[GW (G0W0@r2SCAN)] RbSbF6 [R-3]: calculated band-gap energy = 10.52 eV
[r2SCAN+rVV10] HfTl2I4Cl2 [C2/m]: size of the Cl NMR quadrupolar coupling C_Q = 7.45 MHz, highest NQR transition frequency for Cl = 3.77 MHz
[HSE06] ZnSr2Se3 [Pnma]: calculated minimum vertical gap between the valence and conduction bands = 2.89 eV, calculated band gap in the presence of spin-orbit coupling = 2.80 eV
[r2SCAN+U] Co3OF5 [P-1]: 3d-projected electron count per Co site in the occupied bands = 7.0, centre of gravity of the occupied Co 3d states with respect to the top of the valence band = -3.07 eV, 2p-projected electron count per O site in the occupied bands = 5.0, centre of gravity of the occupied O 2p states with respect to the top of the valence band = -2.81 eV, 2p-projected electron count per F site in the occupied bands = 5.7, centre of gravity of the occupied F 2p states with respect to the top of the valence band = -4.55 eV
[r2SCAN+rVV10] PtBaAs2 [Cm]: partial DOS of Ba 5d states at E_F per eV and Ba atom = 0.10, partial DOS of Pt 5d states at E_F per eV and Pt atom = 0.036, partial DOS of As 4s states at E_F per eV and As atom = 0.016, partial DOS of As 4p states at E_F per eV and As atom = 0.093
[r²SCAN] TiPN3 [P-1]: bulk modulus (K) = 228 GPa
[HSE06] CrAl2InSe6 [C2/c]: calculated minimum vertical gap between the valence and conduction bands = 1.63 eV
[r²SCAN] Sr2CdRhO6 [P21/c]: rhodium electric field gradient (V_zz) = -0.40 ×10²¹ V/m², EFG asymmetry parameter η at the Rh site = 0.39
[r²SCAN] AlIn2Y6 [P-62m]: magnetization M = 0.52 μ_B/atom
[r²SCAN] Pt2PdAs [Cmcm]: Im ε_inter at ħω = 0.5 eV = 21, Im ε_inter at ħω = 0.75 eV = 32, Im ε_inter at ħω = 1 eV = 34, Im ε_inter at ħω = 1.25 eV = 32, Im ε_inter at ħω = 1.5 eV = 28, Im ε_inter at ħω = 2 eV = 22
[r²SCAN] CuPtZr2 [P2_1/m] (remark: metallic, and in good metals electrons carry most of the heat): B/G = 3.51, longitudinal elastic wave velocity (v_l) = 4.53 km/s, transverse sound velocity = 2.06 km/s, average sound velocity = 2.32 km/s, Θ_D = 262 K, theoretical minimum κ_L = 0.69 W/m-K
[r2SCAN+rVV10] Ba2KCsI6 [R3]: cesium electric field gradient (V_zz) = 3.88 ×10²¹ V/m², EFG asymmetry parameter η at the Cs site = 0.00, size of the Cs NMR quadrupolar coupling C_Q = 0.322 MHz, highest NQR transition frequency for Cs = 0.069 MHz, potassium electric field gradient (V_zz) = 0.34 ×10²¹ V/m², EFG asymmetry parameter η at the K site = 0.00
[r²SCAN] Y2GeO7C [P-1]: second-order elastic constant C45 = 11.6 GPa, second-order elastic constant C46 = 7.9 GPa, second-order elastic constant C56 = -0.1 GPa
[r2SCAN+rVV10] C10H14N2O4S [P-1]: second-order elastic constant C44 = 4.9 GPa, second-order elastic constant C55 = 6.6 GPa, second-order elastic constant C66 = 11.9 GPa, second-order elastic constant C14 = -1.6 GPa, second-order elastic constant C15 = 3.3 GPa, second-order elastic constant C16 = 3.9 GPa
[r²SCAN] CoLa2CaSr [P4/mmm]: optical reflectivity R at 450 nm = 55 %, optical reflectivity R at 550 nm = 54 %, optical reflectivity R at 633 nm = 52 %, optical reflectivity R at 650 nm = 53 %
[r2SCAN+rVV10] AlInLiBr5 [C2/c]: V/N = 30.5 A^3/atom